First-principles data

Cd2Hg2SeS2Te in No. 6, under uniaxial strain of -2% in the [010] direction by SevenNet-l3i5 (machine-learned potential) => energy relative to the unstrained cell 1.292 meV/atom, uniaxial stress, positive in tension -0.691 GPa
beta-gallium nitride, (110) plane strained biaxially by +2% by optB88-vdW => energy relative to the unstrained cell 10.87 meV/atom, mean in-plane stress, positive in tension 7.338 GPa
wurtzite boron arsenide in No. 186, (10-10) plane strained biaxially by -0.5% by PET-OMat-S (machine-learned potential) => energy relative to the unstrained cell 0.765 meV/atom, mean in-plane stress, positive in tension -1.749 GPa
NiAuBi3 in No. 11, strained +2.25% in shear between [010] and [001] by MACE-MPA-0 (machine-learned potential) => energy relative to the unstrained cell 0.584 meV/atom, shear stress 0.324 GPa
silver aluminum selenide in No. 115, (001) plane strained biaxially by -0.75% by r²SCAN => energy relative to the unstrained cell 0.613 meV/atom, mean in-plane stress, positive in tension -0.519 GPa
Ta3Nb3As3Sb2P in No. 5, (001) plane strained biaxially by -0.75% by HSE06 => energy relative to the unstrained cell 2.604 meV/atom, mean in-plane stress, positive in tension -3.115 GPa
Li2TaNbO6 in No. 38, (001) plane strained biaxially by +0.5% by vdW-DF2 => energy relative to the unstrained cell 0.289 meV/atom, mean in-plane stress, positive in tension 0.625 GPa
r-BN in R3m, -1% biaxial strain in the (0001) plane by rev-vdW-DF2 => energy relative to the unstrained cell 6.177 meV/atom, mean in-plane stress, positive in tension -11.32 GPa
rhombohedral aluminum carbide, ε = +2.4% along [11-20], all other strain components zero by PBEsol => energy relative to the unstrained cell 6.439 meV/atom, uniaxial stress, positive in tension 7.350 GPa
K2NaH2F in No. 8, biaxially strained by +2.4% in the (001) plane, cell otherwise fixed by r²SCAN => energy relative to the unstrained cell 3.302 meV/atom, mean in-plane stress, positive in tension 1.135 GPa
Sc2InGaO6 in P-3m1, -1% uniaxial strain along [0001] by MACE-MPA-0 (machine-learned potential) => energy relative to the unstrained cell 0.806 meV/atom, uniaxial stress, positive in tension -2.050 GPa
CaIn2O4 in Cmcm, +0.5% biaxial strain in the (100) plane by r²SCAN+D4 => energy relative to the unstrained cell 0.651 meV/atom, mean in-plane stress, positive in tension 1.652 GPa
LaBN2 in No. 166, biaxially strained by -2.25% in the (10-10) plane, cell otherwise fixed by PET-MAD-S 1.6 (machine-learned potential) => energy relative to the unstrained cell 13.42 meV/atom, mean in-plane stress, positive in tension -6.085 GPa
Cr3Si-type Nb3Rh, under uniaxial strain of -1% in the [110] direction by PET-OMat-S (machine-learned potential) => energy relative to the unstrained cell 1.146 meV/atom, uniaxial stress, positive in tension -2.139 GPa
CsBi2F7 in Cmmm, +0.75% uniaxial strain along [001] by SOGGA => energy relative to the unstrained cell 0.263 meV/atom, uniaxial stress, positive in tension 0.977 GPa
Al2PAs in P3m1, +1.2% biaxial strain in the (0001) plane by PBEsol => energy relative to the unstrained cell 3.269 meV/atom, mean in-plane stress, positive in tension 2.012 GPa
CaYPt2 in No. 123, under uniaxial strain of +0.75% in the [001] direction by PET-OMat-S (machine-learned potential) => energy relative to the unstrained cell 0.261 meV/atom, uniaxial stress, positive in tension 0.529 GPa
Al3PSb2 in P3m1, +0.8% uniaxial strain along [0001] by PBEsol => energy relative to the unstrained cell 0.540 meV/atom, uniaxial stress, positive in tension 0.849 GPa
Sc3BiSeTe5 in No. 8, (100) plane strained biaxially by +2% by vdW-DF2 => energy relative to the unstrained cell 5.557 meV/atom, mean in-plane stress, positive in tension 1.319 GPa
ordered ZnS0.5Se0.5 in No. 115, (001) plane strained biaxially by +2.4% by PBEsol => energy relative to the unstrained cell 6.070 meV/atom, mean in-plane stress, positive in tension 1.915 GPa
In2GaAlP3Sb in No. 8, biaxially strained by +2% in the (001) plane, cell otherwise fixed by optB88-vdW => energy relative to the unstrained cell 8.172 meV/atom, mean in-plane stress, positive in tension 2.405 GPa
kesterite Cu2ZnGeTe4, (001) plane strained biaxially by -0.5% by MACE-MPA-0 (machine-learned potential) => energy relative to the unstrained cell 0.221 meV/atom, mean in-plane stress, positive in tension -0.248 GPa
rhombohedral potassium niobate, under uniaxial strain of +1% in the [1-100] direction by r²SCAN (remark: doubtful: the cells may differ in a second way, such as a distortion that only some of them made, so their differences needn't come from the stated change) => energy relative to the unstrained cell 0.180 meV/atom, uniaxial stress, positive in tension 0.349 GPa
H4SnP2F2 in No. 12, (001) plane strained biaxially by -2% by r²SCAN+D3(BJ) => energy relative to the unstrained cell 2.401 meV/atom, mean in-plane stress, positive in tension -1.391 GPa
InAl5As3P3 in P3m1, -3% biaxial strain in the (0001) plane, other dimensions held by PET-OMAD-S (machine-learned potential) => energy relative to the unstrained cell 23.45 meV/atom, mean in-plane stress, positive in tension -5.954 GPa
zinc indium selenide in No. 111, biaxially strained by +2% in the (001) plane, cell otherwise fixed by LDA => energy relative to the unstrained cell 6.230 meV/atom, mean in-plane stress, positive in tension 1.856 GPa
Mg6SO3Se2 in No. 1, biaxially strained by +3% in the (100) plane, cell otherwise fixed by PBEsol => energy relative to the unstrained cell 15.76 meV/atom, mean in-plane stress, positive in tension 4.603 GPa
B2 AuMg in Pm-3m, +1.5% biaxial strain in the (001) plane by HSE06 (remark: doubtful: the k-mesh, or the interpolation on it, may be too coarse) => energy relative to the unstrained cell 2.938 meV/atom, mean in-plane stress, positive in tension 2.015 GPa
CuPN2 in I-42d, +2.4% uniaxial strain along [001], other dimensions held by r²SCAN => energy relative to the unstrained cell 5.640 meV/atom, uniaxial stress, positive in tension 8.431 GPa
Zn6S5Te in No. 8, under uniaxial strain of -1% in the [010] direction by PET-OMat-S (machine-learned potential) => energy relative to the unstrained cell 0.508 meV/atom, uniaxial stress, positive in tension -0.794 GPa
Sb2SnSe5 in No. 1, (001) plane strained biaxially by -1.6% by SCAN+rVV10 => energy relative to the unstrained cell 1.150 meV/atom, mean in-plane stress, positive in tension -0.339 GPa
lead telluride in No. 194, (11-20) plane strained biaxially by +2.4% by LDA => energy relative to the unstrained cell 6.998 meV/atom, mean in-plane stress, positive in tension 1.599 GPa